{"formula": "IrCo2Al", "sg": "Immm", "case": "(010) surface, 8.2 Å film", "xc": "PBEsol", "specific surface energy [J/m²]": 2.1}
{"formula": "TiZrHf2O8", "sg": "P-42m", "case": "V_{Hf} (q = 0) defect, 24-atom cell", "xc": "PBEsol", "remark": "doubtful", "total spin moment per cell [μB]": 0.029, "maximum spin magnetic moment on a single atom [μB]": 0.004}
{"formula": "CdZnO2", "sg": "Pmc21", "case": "(010) surface, 6.1 Å film", "xc": "PBE", "average nearest-neighbor distance ⟨d_NN⟩ [angstrom]": 1.996, "slab thickness between the outermost nuclei [angstrom]": 4.069, "shortest nearest-neighbor distance [angstrom]": 1.943}
{"formula": "2H-silicon carbide", "sg": "P63mc", "case": "(11-20) surface, 10.8 Å film, hydrogen-capped", "xc": "PBEsol", "z_max − z_min of the non-H nuclei in the slab [angstrom]": 9.200, "d_min (non-H atoms only) [angstrom]": 1.871}
{"formula": "Pb3S2Se", "sg": "Imm2", "case": "(100) surface, 8.6 Å film", "xc": "PBE", "specific surface energy [J/m²]": 0.2}
{"formula": "zinc-blende Si0.5Ge0.5", "case": "(110) surface, 9.9 Å film, hydrogen-capped", "xc": "r²SCAN", "calculated band gap [eV]": 1.3, "measured": "Si0.5Ge0.5 (alloy, amorphous): optical gap 1.43 eV (film, hydrogenated a-Si,Ge:H, about 50 at.% Ge, magnetron sputtered, Tauc plot)"}
{"formula": "CuPt-type In0.5Ga0.5P", "case": "S_{P} defect (next to 3 Ga and 1 In), 1 in 14", "xc": "PBE", "lattice parameter a [angstrom]": 4.076, "lattice constant c [angstrom]": 19.93, "average distance from the dopant site to its 4 nearest neighbors [angstrom]": 2.587, "change in cell volume per atom [%]": 1.188}
{"formula": "SnSb2Te4", "sg": "R-3m", "case": "2D slab, 2 layers", "xc": "rev-vdW-DF2", "calculated direct gap E_g,dir [eV]": 0.344}
{"formula": "cinnabar-type mercury telluride", "case": "(10-10) surface, 14.9 Å film", "xc": "PBE", "specific surface energy [J/m²]": 0.1}
{"formula": "AuSn2", "sg": "Fm-3m", "case": "(111) surface, 11.6 Å film", "xc": "revPBE", "work function Φ [eV]": 3.8}
{"formula": "antifluorite potassium sulphide", "xc": "r²SCAN", "lattice parameter a [angstrom]": 7.409, "measured": "a = 7.39 Å (fluorite, X-ray diffraction)"}
{"formula": "ScAlO3", "sg": "C2/m", "case": "neutral Al vacancy, 30-atom cell", "xc": "PBE", "total spin moment per cell [μB]": 2.999, "maximum spin magnetic moment on a single atom [μB]": 0.470}